Simulation summary

Crystal, Space group, Case, Functional, Remark, Result
"initially bare Cu(111), after adsorbing 18.2 O per nm²", -, 0.66 nm² cell, RPBE//r²SCAN+rVV10, "a rebuilt layer, which a real surface needn't reach; r2SCAN+rVV10 missed its lab check on level shifts; r2SCAN+rVV10's magnetism here may be an artefact", surface work function 4.81 eV; shift in work function (ΔΦ) caused by the surface modification 0.15 eV
"(0001) surface of ruthenium with a quarter monolayer of oxygen in a (2×2) array of hcp hollows, following uptake of 7.9 fluorine atoms per square nanometer", -, 1.01 nm² cell, rev-vdW-DF2//r²SCAN+rVV10, r2SCAN+rVV10 missed its lab check on level shifts, surface work function 7.29 eV; shift in work function (ΔΦ) caused by the surface modification 1.85 eV
adsorbed NO on the Al/Ir-terminated (110) surface of IrAl, -, 1.02 nm² cell, rev-vdW-DF2, -, surface work function at 7.8 adsorbates/nm² 5.51 eV; average QTAIM (Bader) charge per adsorbate at 7.8 nm⁻² -0.91 e; surface work function at 9.8 adsorbates/nm² 5.79 eV; average QTAIM (Bader) charge per adsorbate at 9.8 nm⁻² -0.66 e; surface work function at 11.7 adsorbates/nm² 6.08 eV; average QTAIM (Bader) charge per adsorbate at 11.7 nm⁻² -0.54 e
MoSi2, I4/mmm, "free-standing 0.78 nm thick (001) film, 6 atomic layers, both faces Si-terminated and cut 1.29 Å above the next Mo layer", DFT (r2SCAN), this method missed its lab check on elements' work functions, WF 4.59 eV
Al, Fm-3m, "free-standing 0.92 nm thick (111) film, 4 atomic layers", RPBE on rescaled r²SCAN geometries, this method missed its lab check on elements' work functions, WF 3.98 eV
CHC overlayer on Ir(111), -, 1.03 nm² cell, rev-vdW-DF2, the surface itself rearranges, surface work function at 8.7 adsorbates/nm² 4.20 eV; average QTAIM (Bader) charge per adsorbate at 8.7 nm⁻² -0.41 e
AlCl overlayer on Rh(111), -, 1.01 nm² cell, rev-vdW-DF2, -, surface work function at 1.0 adsorbates/nm² 5.74 eV; average QTAIM (Bader) charge per adsorbate at 1.0 nm⁻² 1.13 e; surface work function at 7.9 adsorbates/nm² 5.20 eV; average QTAIM (Bader) charge per adsorbate at 7.9 nm⁻² 1.16 e; surface work function at 8.9 adsorbates/nm² 5.24 eV; average QTAIM (Bader) charge per adsorbate at 8.9 nm⁻² 1.15 e
"F-covered Mo(100) at a coverage of 5.1 F atoms/nm², starting from the clean surface", -, 0.79 nm² cell, rev-vdW-DF2//r²SCAN+rVV10, r2SCAN+rVV10 missed its lab check on level shifts; r2SCAN+rVV10's magnetism here may be an artefact, surface work function 4.91 eV; shift in work function (ΔΦ) caused by the surface modification 0.55 eV
N(CH3)2 adlayer on the Al-terminated RuAl(100) surface, -, 1.07 nm² cell, rev-vdW-DF2, "a forced packing, past saturation; the program warned about an electronic state", surface work function at 7.4 adsorbates/nm² 3.69 eV; average QTAIM (Bader) charge per adsorbate at 7.4 nm⁻² -0.82 e
nickel monoaluminide (NiAl), Pm-3m, "free-standing (110) slab, 1.21 nm thick,, 6 atomic layers, with 8.6 O atoms/nm² adsorbed in an ordered layer on the top face", PBEsol on rescaled r²SCAN geometries, this method missed its lab check on elements' work functions, "electron work function W, mean of the top and bottom sides 5.23 eV"
TaN, P-6m2, "free-standing 0.72 nm thick (0001) film, 5 atomic layers, both faces Ta-terminated, with 6.7 N atoms/nm² adsorbed in an ordered layer on the top face", DFT (r2SCAN), this method missed its lab check on elements' work functions, "electron work function W, mean of the top and bottom sides 5.37 eV"
NiSi, Pnma, "free-standing 1.17 nm thick (010) film, 7 atomic layers, with 3.5 O atoms/nm² adsorbed in an ordered layer on the top face", PBEsol on rescaled r²SCAN geometries, this method missed its lab check on elements' work functions, "electron work function W, mean of the top and bottom sides 4.93 eV"
clean TiN(100), -, "inhibitor layer of butanethiol (bound by BuSH → C4H9S* + ½ H2), 1.78 nm² cell, 0.6 molecules per nm²", r²SCAN+rVV10, -, work function (WF) 3.02 eV
an adlayer of C2H4 on Si-terminated MnP-type RhSi(011) (axes b < a < c), -, 1.58 nm² cell, rev-vdW-DF2, lies above a mixture of thinner and denser layers in rev-vdW-DF2, surface work function at 1.9 adsorbates/nm² 4.49 eV; average QTAIM (Bader) charge per adsorbate at 1.9 nm⁻² -1.01 e; surface work function at 2.5 adsorbates/nm² 4.38 eV; average QTAIM (Bader) charge per adsorbate at 2.5 nm⁻² -0.81 e; surface work function at 3.8 adsorbates/nm² 4.25 eV; average QTAIM (Bader) charge per adsorbate at 3.8 nm⁻² -0.71 e
pseudomorphic Ni on the (111) surface of fcc Co, -, 3 monolayers, r²SCAN+rVV10, -, "workfunction 4.89 eV; shortest distance between the first layer and substrate Co atoms 2.47 Å; Bader partial charge per atom in the first layer -0.07 e; absolute value of the Hirshfeld-projected spin moment per atom, top layer 0.80 μ_B; d-band center of the topmost atomic layer (E_F = 0) -1.83 eV"
tantalum monoarsenide (TaAs), I41md, "free-standing (001) slab, 0.59 nm thick,, 4 atomic layers, unlike faces with the top one Ta-terminated", PBEsol on rescaled r²SCAN geometries, this method missed its lab check on elements' work functions, "electron work function W, mean of the top and bottom sides 4.44 eV"